At the DFT-r2SCAN level, MgSn3S4 (space group R-3m) shows a crystal density of 4.600 g/cm^3, an average nearest-neighbor distance of 2.811 Å, a lattice constant a of 3.999 Å, a unit-cell edge length c of 39.77 Å and an average distance from the Sn site to its 6 nearest neighbors of 2.896 Å.

According to DFT-PBEsol, GdCN2F (space group Cmcm) has a crystal density of 6.083 g/cm^3, an average nearest-neighbor distance of 1.664 Å, a lattice constant a of 3.540 Å, a lattice parameter b of 8.964 Å, a unit-cell edge length c of 7.442 Å and an average distance from the Gd site to its 9 nearest neighbors of 2.517 Å.

According to DFT-r2SCAN, TiIrCuIn (space group F-43m) has a crystal density of 11.18 g/cm^3, an average nearest-neighbor distance of 2.723 Å, a lattice constant a of 6.289 Å and an average distance from the Ti site to its 8 nearest neighbors of 2.723 Å.

According to DFT-r2SCAN, Co4AgAl5 (space group P4/mmm) has a crystal density of 6.503 g/cm^3, an average nearest-neighbor distance of 2.476 Å, a lattice constant a of 2.813 Å, a unit-cell edge length c of 15.44 Å and an average distance from the Ag site to its 12 nearest neighbors of 2.834 Å.

According to DFT-r2SCAN, cubic TiS2 (space group Fd-3m) (+1% biaxial strain in the (110) plane) has a crystal density of 3.107 g/cm^3, an average nearest-neighbor distance of 2.431 Å, a minimum first-shell coordination distance d_min of Ti of 2.428 Å, a largest Ti–ligand distance in the first coordination shell of 2.437 Å and a strain perpendicular to the (110) plane of -0.539 %. Measurements on unstrained TiS2 (P-3m1) find a density of 3.21 g/cm³ (polycrystal).

According to DFT-HSE06, SrPtF6 (space group Fm-3m) (+3% biaxial strain in the (001) plane) has a crystal density of 3.822 g/cm^3, an average nearest-neighbor distance of 1.997 Å, a minimum first-shell coordination distance d_min of Sr of 2.383 Å, a largest Sr–ligand distance in the first coordination shell of 2.520 Å and a strain perpendicular to the (001) plane of -0.502 %.

According to r2SCAN+rVV10, CrSeBr (space group C2/m) has a crystal density of 5.002 g/cm^3, an average nearest-neighbor distance of 2.520 Å, a lattice constant a of 13.64 Å, a lattice parameter b of 3.611 Å, a unit-cell edge length c of 6.388 Å and a lattice angle β of the conventional cell of 117.2 deg.

At the DFT-r2SCAN level, Au4AgSn (space group Cmmm) shows a crystal density of 15.12 g/cm^3, an average nearest-neighbor distance of 2.899 Å, a lattice constant a of 5.046 Å, a lattice parameter b of 8.835 Å, a unit-cell edge length c of 4.999 Å and an average distance from the Sn site to its 14 nearest neighbors of 3.100 Å.

At the DFT-r2SCAN level, La6ZrNbBi10 (space group P-31m) shows a crystal density of 9.426 g/cm^3, an average nearest-neighbor distance of 3.162 Å, a lattice constant a of 9.880 Å, a unit-cell edge length c of 6.476 Å and an average distance from the Zr site to its 8 nearest neighbors of 3.086 Å.

At the DFT-r2SCAN level, In2VAsO8 (space group I-4) shows a crystal density of 6.109 g/cm^3, an average nearest-neighbor distance of 1.806 Å, a lattice constant a of 4.883 Å, a unit-cell edge length c of 11.03 Å and an average distance from the In site to its 8 nearest neighbors of 2.287 Å.

At the DFT-r2SCAN level, CsHgZnSe2 (space group Cmme) shows a crystal density of 5.646 g/cm^3, an average nearest-neighbor distance of 2.801 Å, a lattice constant a of 6.013 Å, a lattice parameter b of 14.37 Å, a unit-cell edge length c of 7.582 Å and an average distance from the Hg site to its 2 nearest neighbors of 2.844 Å.

According to DFT-HSE06, Al4SiO4 (space group Cmc21) has a crystal density of 2.378 g/cm^3, an average nearest-neighbor distance of 1.857 Å, a lattice constant a of 6.192 Å, a lattice parameter b of 9.047 Å, a unit-cell edge length c of 9.971 Å and an average distance from the Si site to its 4 nearest neighbors of 2.343 Å.

At the DFT-PBEsol level, Cr2BiTe6 (space group P-31m) (spins alternating (11-20) planes) shows a crystal density of 7.263 g/cm^3 and an average nearest-neighbor distance of 2.724 Å.

According to DFT-r2SCAN, Sc4NbGa3 (space group I4/mmm) has a crystal density of 5.235 g/cm^3, an average nearest-neighbor distance of 2.864 Å, a lattice constant a of 4.702 Å, a unit-cell edge length c of 13.83 Å and an average distance from the Sc site to its 14 nearest neighbors of 3.112 Å.

According to DFT-r2SCAN, Sr2RhAl (space group R3m) has a crystal density of 3.812 g/cm^3, an average nearest-neighbor distance of 2.884 Å, a lattice constant a of 4.269 Å, a unit-cell edge length c of 25.27 Å and an average distance from the Rh site to its 3 nearest neighbors of 2.464 Å.

According to DFT-r2SCAN, TiGe (space group P213) has a crystal density of 6.138 g/cm^3, an average nearest-neighbor distance of 2.633 Å, a lattice constant a of 5.071 Å and an average distance from the Ti site to its 13 nearest neighbors of 2.901 Å. In the lab, TiGe (orthorhombic, Pmm2) shows a density of 5.86 g/cm³.